First-principles data

crystal & case & theory & remark & result \\
\hline
hydroxyl-terminated α-Al$_2$O$_3$(0001) at a bridging OH coverage of 15.3 nm⁻² & C atom (bonded to 3 H and O; one of 3 alike) of intact adsorbed Al(OMe)3, surface concentration Γ = 0.73 nm⁻² & r2SCAN ΔSCF on r2SCAN+rVV10 geometries & not checked against measurements & core-level C 1s binding-energy shift (relative to C bonded to 3 H and O in gaseous Al(OMe)3) -1.17 eV; initial-state part of the C 1s shift (relative to C bonded to 3 H and O in gaseous Al(OMe)3) -0.34 eV; final-state (screening) part of the C 1s shift (relative to C bonded to 3 H and O in gaseous Al(OMe)3) -0.83 eV \\
hydroxylated (0001) slab of hexagonal La$_2$O$_3$ (OH coverage: 10.0 nm⁻²) & C atom (in C3H9Si; bonded to 3 H and Si; one of 3 alike) of reacted SiMe3Cl (split into C3H9Si (on O) and Cl (on La)), surface concentration Γ = 0.83 nm⁻² & HSE06 ΔSCF on r2SCAN+rVV10 geometries & not checked against measurements; one of several forms of this termination; the surface is metastable, as it has a lower form; other products may be lower; a little less sure, as it converged slowly & core-level C 1s binding-energy shift (relative to C bonded to 3 H and Si in gaseous SiMe3Cl) -2.29 eV \\
clean RuAl(110) surface & C atom (bonded to H and 2 C, and to Ru of the surface; one of 3 alike) of intact adsorbed CoCp2, surface concentration Γ = 1.00 nm⁻² & r2SCAN ΔSCF on r2SCAN+rVV10 geometries & not checked against measurements; partly dissociated, with a bond stretched by over 18%; may be in another magnetic state; at best metastable, as a reacted form is lower & core-level C 1s binding-energy shift (relative to C bonded to 4 H in gaseous CH4, after adding the adsorbate-free surface's work function) -2.18 eV; initial-state part of the C 1s shift (relative to C bonded to 4 H in gaseous CH4, after adding the adsorbate-free surface's work function) 2.05 eV; final-state (screening) part of the C 1s shift (relative to C bonded to 4 H in gaseous CH4, after adding the adsorbate-free surface's work function) -4.23 eV \\
SiO$_2$(101) (α-cristobalite, single SiOH: 4.9 nm⁻²) & C atom (in a molecule with no bond to the surface; bonded to H, 2 C and Hf; one of 8 alike) of intact adsorbed Hf(MeCp)2Me(OMe), surface concentration Γ = 0.61 nm⁻² & HSE06 ΔSCF on r2SCAN+rVV10 geometries & not checked against measurements & core-level C 1s binding-energy shift (relative to C bonded to H, 2 C and Hf in gaseous Hf(MeCp)2Me(OMe), a mean over 8 such atoms) 0.18 eV \\
monoclinic HfO$_2$ & complex formed by substitutional carbon on the oxygen site and substitutional lutetium on the hafnium site (C$_{\mathrm{O}}$–Lu$_{\mathrm{Hf}}$), charge +3, on the O site with 3 Hf at 2.04 to 2.14 Å, atom: C with 2 O at 1.32 to 1.33 Å and 2 Hf at 2.39 to 2.65 Å, part of the defect & PBEsol ΔSCF on r2SCAN geometries & such values missed their lab check; less sure, as charge may have moved towards the hole & core-level C 1s binding-energy shift (relative to interstitial C at charge +4) -3.26 eV \\
clean TiN(100) surface & C atom (in C4H10N; bonded to 3 H and C; one of 2 alike) of the adsorbed product of the step SiH2(NEt2)2 → SiH2(NEt2)* + NEt2*, surface concentration Γ = 0.86 nm⁻² & PBEsol ΔSCF on r2SCAN+rVV10 geometries & not checked against measurements; the program warned about the relaxation's electronic state; the product may have lower forms; the hole is probably overscreened in this small cell & core-level C 1s binding-energy shift (relative to C bonded to 3 H and C in gaseous SiH2(NEt2)2, after adding the adsorbate-free surface's work function) -1.65 eV \\
bare β-Si3N4(0001) & C atom (bonded to 3 C) of intact adsorbed Ru(EtCp)2, coverage 0.67 per nm² & PBEsol ΔSCF on r2SCAN+rVV10 geometries & not checked against measurements; the surface is metastable, as it has a lower form; partly dissociated, with a bond stretched by over 18%; less sure, as electrons probably drifted into a level that the hole pulls down & core-level C 1s binding-energy shift (relative to C bonded to 3 C and Ru in gaseous Ru(EtCp)2) 0.11 eV \\
bare (111)-oriented rhodium surface & C atom (bonded to 3 H and N; one of 9 alike) of intact adsorbed Ta(NMe2)5, surface concentration Γ = 1.01 nm⁻² & PBEsol ΔSCF on r2SCAN+rVV10 geometries & not checked against measurements; at best metastable, as a reacted form is lower; the hole is probably overscreened in this small cell; a charge-transfer final state, so the main line may lie higher & core-level C 1s binding-energy shift (relative to C bonded to 3 H and N in gaseous Ta(NMe2)5, after adding the adsorbate-free surface's work function) 0.27 eV \\